At the r2SCAN level, AuHfN (Pmmn) shows a ΔH<sub>f</sub> of -1.24 eV/atom.